Simulation summary

formula  case  functional  remark  stable charge across the gap of 4H-SiC [e]
Br added to a threefold-coordinated Si atom (bonded to three C) near the interface of SiO₂ with the polar surfaces of 4H-SiC  interface 1 (SiO₂ on the silicon face, (0001), of 4H-SiC), 0.8 Å into the 4H-SiC  HSE06  one site in one model; shallow levels aren't counted; a lower structure may be missing; its depth differs with its charge  0.00